| Compound | Space group | System | Method | Remark | Result |
|---|---|---|---|---|---|
| (110) WNbTaC3 surface | I4mm, #107 | thickness t = 8.8 Å | LDA | - | density of states within about 0.2 eV of the Fermi energy 0.477 states/eV per atom |
| NiAg | P-6m2 | (11-20) surface, 8.2 Å film | PBE | - | density of states within about 0.2 eV of the Fermi energy 1.121 states/eV per atom; largest local spin magnetic moment μ_spin 0.500 Bohr magnetons |
| Pt2GeSi | - | (100)-cut slab, film thickness ca. 7 Å, Miller indices {110} in the underlying tetragonal lattice, Zr substitution at the outermost Ge positions | PBEsol | - | density of states within about 0.2 eV of the Fermi energy 0.390 states/eV per atom |
| (0001) dhcp Al surface | - | thickness t = 7.1 Å | PBE | - | density of states within about 0.2 eV of the Fermi energy 0.387 states/eV per atom |
| PtNiCu2 | C2/m | (010) surface, 7.9 Å film | PBEsol | - | density of states within about 0.2 eV of the Fermi energy 0.904 states/eV per atom; spin polarization P close to the Fermi level -39.86 %; largest local spin magnetic moment μ_spin 0.626 Bohr magnetons |
| hcp Cu | P63/mmc | - | PBEsol | - | density of states within about 0.2 eV of the Fermi energy 0.313 states/eV per atom; mean Fermi velocity ⟨v_F⟩ 9.942 10⁵ m/s |
| rock-salt TiN | Fm-3m | (110) surface, 5.9 Å film | PBEsol | - | density of states within about 0.2 eV of the Fermi energy 0.479 states/eV per atom |
| SrAg2Sn2 | I4/mmm | (100) surface, 4.6 Å film | vdW-DF2 | doubtful | density of states within about 0.2 eV of the Fermi energy 0.849 states/eV per atom |
| (11-20) TiP-type ZrAs surface | - | thickness t = 5.7 Å | PBEsol | - | density of states within about 0.2 eV of the Fermi energy 0.502 states/eV per atom |
| Ga2Ca | - | (10-10)-cut slab, approximately 8 Å thick, with In on the outermost Ga sites | PBEsol | doubtful | density of states within about 0.2 eV of the Fermi energy 0.541 states/eV per atom |
| (010) CuAgS2 surface | P2_1/c, #14 | thickness t = 7.2 Å | PBEsol | - | density of states within about 0.2 eV of the Fermi energy 0.566 states/eV per atom |
| (100) tetragonal rutile VO2 surface | - | thickness t = 6.9 Å | PBE | - | density of states within about 0.2 eV of the Fermi energy 0.415 states/eV per atom; spin polarization P close to the Fermi level 95.46 %; largest local spin magnetic moment μ_spin 1.486 Bohr magnetons |